Computed values

At the MACE-MPA-0 (machine-learned potential) level, Ag2ZnAuLa2 (Cm) (remark: doubtful: the cell and its end members may not have kept one structure) shows a mixing enthalpy with respect to Pmm2 La2AuAg3 and Pmm2 La2AuZn3 of -12.29 meV atom⁻¹.